* amorphous SiO2 slab bearing 4.1 OH per square nanometer of surface, band of the O-H stretch of hydrogen-bonded OH bonded to Si (the higher in wavenumber of 2 such; one mode per cell) at the reacting site before the step O-H* + SiMe3(OMe) → O-SiMe2(OMe)* + CH4, A_cell = 1.5 nm²: rev-vdW-DF2 (remark: not checked against measurements; one small patch, and a learned potential made the glass) IR intensity per cell with the field normal to the surface 0.0 km/mol
* amorphous In-Ga-Zn oxide (In:Ga:Zn = 3:2:1), O atom (bonded to 1 In, 1 Ga and 1 Zn at 1.91 to 2.09 Å), defect-free, quenched sample 5: HSE06 on r2SCAN geometries (remark: such values missed their lab check; a learned potential made the glass) oxygen-17 quadrupolar coupling C_Q 3.73 MHz
* Pca2₁ Hf0.5Zr0.5O2 with Sr on 3.12% and Ta on 6.25% of the cation sites, fully relaxed at zero stress, one Zr15Hf14Ta2SrO64 special quasirandom structure, uniform switching path that exchanges the polar and spacer layers: r2SCAN+rVV10 mean anion displacement relative to the cations 0.576 Å, effective anion charge averaged over the switching path -1.96 e
* monoclinic HfO2 (P21/c), Rh on Hf's site, charge +2, spin 3/2, about C1 symmetry, nucleus: Rh with 6 O at 1.85 to 2.13 Å, part of the defect and with the most spin: r2SCAN on HSE06 geometries (remark: a lower, rearranged state exists) net spin within the atom's Voronoi cell 1.106 electrons
* diamond cubic Si (Fd-3m), I on Si's site, charge +2, 1 unpaired electron, no free-carrier scattering, 1e20 defects/cm³: PBEsol (partly with r2SCAN force constants) + T-matrix and Boltzmann transport (remark: the same calculation in r2SCAN missed its lab check on dopants that give free carriers; leaves out scattering by the defect's spin or reorientation; from a small supercell, whose images affect the defect strongly) phonon thermal conductivity at 200 K 63.1 W/(m·K), phonon thermal conductivity at 400 K 37.9 W/(m·K), phonon thermal conductivity at 600 K 27.7 W/(m·K)
* wurtzite ZnO, complex of a substitutional indium impurity at the zinc site and a substitutional silver impurity at the zinc site, charge +1, spin 1/2, about C1 symmetry, nucleus: Ag with 4 O at 2.06 to 2.38 Å, part of the defect and with the most spin: DD-PBE0 on HSE06 geometries (remark: transition-metal guests' couplings missed their lab check; the orbital term is left out, and may be large) isotropic ¹⁰⁷Ag hf constant 50.1 MHz, anisotropic ¹⁰⁷Ag hyperfine constant b (A_∥ = a + 2b) 25.8 MHz
* adsorbate-free Cu (111) facet, C atom (bonded to 3 H and O; one of 3 alike) of intact adsorbed SiMe(OMe)3, adsorbate coverage of 1.14 per nm²: RPBE ΔSCF on r2SCAN+rVV10 geometries (remark: its lab check passed, but had no case like this) E_B(C 1s) (E_F = 0, calibrated to one experimental line) 286.66 eV
* isolated Hf atom adsorbed at the B-type ledge of Ti(0001) (triangular microfacet geometry): transition-state theory on PBEsol (remark: the same calculation in r2SCAN+rVV10 missed its lab check on barriers; the adatom is metastable, as it's lower once it enters or rearranges the surface; the prefactor is assumed, and may be tenfold off) Γ_ex per path for step descent at 25 °C 1.6e+07 s⁻¹, Γ_ex per path for step descent at 100 °C 1.6e+08 s⁻¹, Γ_ex per path for step descent at 250 °C 2.2e+09 s⁻¹, Γ_ex per path for step descent at 400 °C 9.7e+09 s⁻¹
* GeO2 with an amorphous structure, reaction Ge-O + HCl → Ge-Cl + H-O of one molecule with one Ge-O bond, in the product structure for one 1.75 Å bond of the attacked GeO4 unit, selected for low transition-state energy, the leaving O bridging 2 Ge at an angle of 128°: r2SCAN+rVV10 (remark: a learned potential made the glass) Bader effective charge of the Ge being attacked 2.39 e, Bader charge of the leaving oxygen -1.20 e, Bader charge q of the Cl from the incoming molecule -0.48 e, QTAIM charge of the transferred H atom 0.63 e
* the aqueous cleavage of the Ge-Ge bond of GeH2(GeH3)-GeH3 (a cluster model of germanium) by F⁻, 4 further explicit waters, etchant at 1 mol/L, direct path with no adduct: B3LYP-D4/C-PCM (remark: this method missed its lab check; ωB97M-V's barriers for Ge and SiGe are far above those from measured etch rates) Gibbs free energy increase at 25 °C between the two points that define the ωB97M-V barrier 160.4 kJ mol⁻¹
* amorphous indium zinc oxide with an atomic In:Zn ratio of 2:1, In atom (bonded to 5 O; 3.59 Å from the defect) at interstitial H (charge -1; as a hydroxyl; nearest metals Zn at 2.4 Å, In at 2.5 Å, Zn at 2.6 Å, In at 2.8 Å and In at 3.1 Å): LAK on r2SCAN geometries (remark: such values missed their lab check, which had only other elements; a learned potential made the glass; metals trap two of the electrons, and in HSE06 such forms are almost never as stable as charge +1; includes a lasting rearrangement of the glass) QCC C_Q for In-115 -91 MHz
* w-AlN, substitutional molybdenum impurity at the aluminum site, total spin moment of 4 μB in the -1 charge state and 5 μB in the -2 charge state: DD-r2SCAN + one-dimensional multiphonon theory with HSE06 coupling (remark: such values missed their lab check badly, and real capture can be far faster) direct nonradiative multiphonon electron capture cross section at T = 300 K, initial charge state -1 2.8e-17 cm²
* hexagonal La2O3 (#164), complex of the hydrogen interstitial and a substitutional yttrium impurity at the lanthanum site, defect charge of -1: r2SCAN (remark: such values missed their lab check, which had only other elements) defect-induced change in the 3d binding energy of one lanthanum atom 6.2 Å from the center of the defect (initial-state model, relative to the perfect crystal) -0.20 eV
* hexagonal Ti5Si3 (#193), vacancy-mediated migration of osmium, Ti-site species + V_Ti pair, chemical-potential range cut off by elemental precipitation or spontaneous vacancies, stability against other compounds not imposed: r2SCAN (remark: this method missed its lab check; diffusion in real samples may be far faster) Ti-rich activation energy for diffusion via equilibrium vacancies 6.12 eV, Si-rich activation energy for diffusion via equilibrium vacancies 4.81 eV
* Pd(111) (clean surface), ordered monolayer of the phosphonic acid C12H27O3P (R-PO(OH)2 → RPO3H* + ½ H2, R = dodecyl), 1-molecule cell, 3.81 molecules/nm²: rev-vdW-DF2 (remark: r2SCAN+rVV10's magnetism here may be an artefact) n(gauche) for the tail bonds 0 per cell, ⟨N_bonds⟩ (molecule–surface) 2 per molecule, average adsorbate–substrate bond length d(O–Pd) 2.14 Å
* alpha-Al2O3 (#167), complex of an oxygen vacancy and a substitutional carbon impurity at the aluminum site, total spin moment of 1 μB in the 0 charge state and 2 μB in the -1 charge state: r2SCAN (remark: it has rearranged away from the named sites; one charge is never the lowest (negative U); the same atoms are lower as another defect; this method missed its lab check) (-1/0) level relative to the valence band maximum 3.52 eV, (-1/0) level's depth below the conduction band minimum 3.63 eV
* a shorted capacitor of polar (Pca21) ZrO2 (001) between Ti-ended TiN(111) electrodes, 8 cation planes thick, rock-salt TiN strained to fit the film, abrupt single-domain model, polarization counted from cubic fluorite, with 1 O added for each outermost cation at its top interface, polarized toward the top interface, planes counted from the interface that the polarization points away from: r2SCAN+rVV10 (remark: not checked against measurements) DOS(E_F) of cation plane 1 0.24 per eV per cation, DOS(E_F) of cation plane 2 0.015 per eV per cation, DOS(E_F) of cation plane 3 0.0015 per eV per cation, DOS(E_F) of cation plane 4 0.00017 per eV per cation, DOS(E_F) of cation plane 5 0.00020 per eV per cation, DOS(E_F) of cation plane 6 0.0021 per eV per cation
* germanium diffusion along the (11-21)[1-100] symmetric tilt grain boundary in hexagonal close-packed ruthenium: RPBE (remark: the same calculation in r2SCAN missed its lab check) total activation energy for diffusion along [1-100] 2.88 eV, total activation energy for diffusion along [11-2-6] 2.95 eV, change in diffusion activation energy from bulk to boundary (direction of lowest activation energy) -1.28 eV, activation energy of the triple product sδD_gb minus that of bulk diffusion (easiest direction) -1.94 eV
* h-BN, complex of a substitutional carbon impurity at the nitrogen site and a substitutional carbon impurity at the nitrogen site, at the measured lattice, charge +1, spin 1/2, about C2v symmetry, nucleus: N with 3 B at 1.44 Å, 2.59 Å from the atom with the most spin: DD-PBE0 on HSE06 geometries isotropic ¹⁴N hfcc 3.99 MHz, dipolar hyperfine coupling T of ¹⁴N (A∥ = A_iso + 2T) 5.32 MHz, ¹⁴N NQCC 0.89 MHz, net spin within the atom's Voronoi cell 0.099 electrons
* gas-phase reaction IrF6 + CH3SH → Ir(CH3S)F5 + HF: PBE0-D3(BJ)//ωB97X-D3(BJ) (remark: the same calculation in ωB97M-V missed its lab check on activation energies; one step's saddle wasn't found in DFT; strong spin-orbit coupling is left out) transition-state enthalpy (298 K, quartet, step 2 of 2) relative to infinitely separated reactants 22.7 kJ mol⁻¹
* W at a Ni site of the [1-10] Σ9 (221) symmetric tilt grain boundary in NiAl with the CsCl structure, Ni substitutional site, 2.8 Å off the boundary plane, 1 solute/0.74 nm²: r2SCAN (remark: not checked against measurements) impurity segregation energy with respect to a substitutional lattice site in bulk NiAl (negative if bound) 0.09 eV
* bare Pt(111), O atom (in C5O5W; bonded to C; O-C 1.16 Å; one of 4 alike) of the adsorbed product of the step W(CO)6 → W(CO)5* + CO*, coverage 0.94 per nm²: PBEsol ΔSCF on r2SCAN+rVV10 geometries (remark: its lab check passed, but had no case like this; the program warned about the relaxation's electronic state; the product may have lower forms) E_B(O 1s) (E_F = 0, calibrated to one experimental line) 531.03 eV
* amorphous In-Zn oxide (In:Zn = 1:1), Zn atom (with a share of the trapped electrons; neighbours O at 1.92 and 2.06 Å; nearest metal Zn at 2.54 Å; 2.66 Å from the defect) at an O vacancy holding one H (charge -1; as H on metal; the missing O was bonded to 1 In and 3 Zn; nearest metals Zn at 2.2 Å, Zn at 2.2 Å, Zn at 2.2 Å, In at 2.3 Å and Zn at 2.7 Å): HSE06 ΔSCF on r2SCAN geometries (remark: not checked against measurements; a learned potential made the glass; it may ionize in a larger cell; metals trap two of the electrons, and in HSE06 such forms are almost never as stable as charge +1; without the cell's charged background, about 0.2 eV higher per unit of positive charge) Zn 2p core-level binding energy shift relative to the Zn average in the defect-free film 0.48 eV
* reaction Ta(CH3O)N* + H* → TaN* + CH3OH* on N-terminated ε-TaN(10-11): r2SCAN+rVV10//rev-vdW-DF2 (remark: this method puts whole depositions too far uphill) Δ_rE for separately adsorbed species 1.98 eV